DFT results

Crystal & Space group & System & Functional & Calculated widest gap near the Fermi level [eV] & Calculated gap between filled and empty levels [eV] \\
\hline
orthorhombic Al5Ga3P8 & Amm2 & zinc on the gallium site (site 2 of 2), substitution level 1/6 & PBEsol+D3(BJ) & 1.316 & 0.000 \\
monoclinic HfTlSe2Cl & P21/m & phosphorus on the selenium site (3-fold site), substitution level 1/16 & HSE06 & 1.494 & 0.000 \\
elpasolite Rb2NaAlF6 & Fm-3m & Pb substituting for Al, 1 in 4 & r²SCAN & 4.499 & 0.561 \\
CdAlSbTe & R3m & - & GW (G0W0 from PBEsol) & 1.434 & 1.434 \\